DFT results

According to GFN1-xTB (tight binding), Nb6CS7 (P1) (intermediate pair) (remark: doubtful: it includes the strain energy of another functional's geometry) has a pairwise interaction energy ΔE_int (positive = repulsive) of 0.105 eV. According to r2SCAN0, Sn replacing Bi in K4Na2AsBi (P-6m2) (1 of 4 replaced) (remark: doubtful) has a calculated largest energy gap near the Fermi level of 0.704 eV, a calculated occupied-unoccupied gap of 0.704 eV and a M_tot per cell of 1 Bohr magnetons. According to TM, a neutral Hf vacancy in ordered Hf0.2Ti0.8C (I4/m) (40-atom supercell) has an average DOS within approximately ±0.4 eV of the Fermi level of 0.230 states/eV per atom. At the HSE12s+SOC level, the TiRh2Si (100) surface (I4/mmm) (5.9-Å-thick slab) (remark: doubtful: it includes the strain energy of another functional's geometry) shows a surface energy σ of 2.51 J/m². At the GGA-PBEsol level, the HgCd2 (001) surface (I4/mmm) (4.3-Å-thick slab) shows a calculated energy band gap of 0.00 eV. According to optB86b-vdW, neutral interstitial N in HfCo2NiSi5 (P3m1) (36-atom supercell, elemental reference states) (remark: doubtful: it includes the strain energy of another functional's geometry) has an energy of formation of -1.38 eV. According to r2SCAN meta-GGA, the (110) surface of Au5Ag4Al (P4/mmm) (4.2 Å film) has an average DOS within approximately ±0.2 eV of the Fermi level of 0.321 states/eV per atom. At the r2SCAN meta-GGA level, a neutral Rh interstitial in RhIn5 (I4/mcm) (24-atom cell, In-rich) (remark: doubtful) shows an energy of formation of 0.66 eV.